First-principles data

Within WC, PtPdRb4Se4 [C2/m, monoclinic] (remark: doubtful: it includes the strain energy of another functional's geometry) is found to have an energy of mixing from Rb2PdSe2 and Rb2PtSe2 in the Immm structure of 1.545 meV/atom.